Computed values

Q: What does SevenNet-0 (machine-learned potential) give for ordered Sn₀.₅Ge₁.₅SiN₄ (#6) (uniaxial [010] strain of -0.8%)?
A: The volume is 13 Å³ per atom.

Q: What does SevenNet-0 (machine-learned potential) give for ordered Ge₀.₅Sn₀.₅O₂ (#65)?
A: The volume is 11 Å³ per atom.

Task: estimate the PET-MAD-S 1.6 (machine-learned potential) result for ordered InAl₀.₅Ga₀.₅O₃ (#146) ((0001) biaxial strain, ε = -3%).
Answer: volume 10 Å³ per atom

Task: estimate the MACE-MPA-0 (machine-learned potential) result for ZrSi3O8 (P2/m).
Answer: volume 9 Å³ per atom